When Pb4SnS5 (space group C2/m) is calculated with r²SCAN, the formation enthalpy is -0.63 eV per atom. We ran GGA-PBEsol on W2CoCu (space group Pmm2) and found that its formation enthalpy is 0.19 eV per atom. When Hg5Sn3Se8 (space group R-3m) is calculated with HSE06, the formation enthalpy is -0.23 eV per atom. We ran SOGGA11 on RuPdAs (space group P4/nmm) and found that its formation enthalpy is -0.28 eV per atom. When TiMoCo6 (space group P4/mmm) is calculated with HSE06 (remark: doubtful: it includes the strain energy of another functional's geometry), the formation enthalpy is 0.38 eV per atom. When Sr4SSe3 (space group P4/mmm) is calculated with TM, the formation enthalpy is -2.18 eV per atom. When zirconium monogermanide (space group P6_3/mmc) is calculated with SCAN, the formation enthalpy is -0.67 eV per atom. When LaY2In3 (space group P4/mmm) is calculated with vdW-DF3-opt1, the formation enthalpy is -0.56 eV per atom. We ran r²SCAN+D3(BJ) on BiGa3S2Te4 (space group R3m) and found that its formation enthalpy is -0.28 eV per atom. When WTaAl10 (space group P312) is calculated with WC, the formation enthalpy is -0.17 eV per atom. We ran PET-OMAD-S (machine-learned potential) on Ru5Al3 (space group P-6m2) and found that its formation enthalpy is -0.05 eV per atom. When Mg2Ag2Ga2Se3S3 (space group P1) is calculated with PET-OMat-S (machine-learned potential), the formation enthalpy is -0.74 eV per atom. When YTiO (space group P4/nmm) is calculated with r²SCAN, the formation enthalpy is -2.06 eV per atom. We ran r²SCAN+D4 on Rb2AsBr5 (space group I4mm) and found that its formation enthalpy is -1.42 eV per atom. We ran BEEF-vdW on SrCuGa (space group P6_3/mmc) and found that its formation enthalpy is -0.29 eV per atom. We ran GGA-PBEsol on SrBe2PAs (space group I4mm) and found that its formation enthalpy is -0.67 eV per atom. When Nb2S3O (space group Pm) is calculated with r²SCAN+D3(BJ), the formation enthalpy is -1.56 eV per atom. When GaAl2B2P5 (space group R3m) is calculated with r²SCAN, the formation enthalpy is -0.35 eV per atom. We ran r²SCAN on Zr2AgGa (space group P4/mmm) and found that its formation enthalpy is -0.33 eV per atom. We ran LDA on Na2ThBr6 (space group P-31m) and found that its formation enthalpy is -1.92 eV per atom. When HfTiGe2Si2 (space group C2) is calculated with HSE06 (remark: doubtful: it includes the strain energy of another functional's geometry), the formation enthalpy is -0.45 eV per atom. We ran MACE-MPA-0 (machine-learned potential) on HgTa2O6 (space group Imm2) and found that its formation enthalpy is -2.40 eV per atom. When MgPtIn (space group F-43m) is calculated with GGA-PBEsol, the formation enthalpy is -0.56 eV per atom. We ran SevenNet-0 (machine-learned potential) on PdRuF6 (space group R-3) and found that its formation enthalpy is -1.48 eV per atom.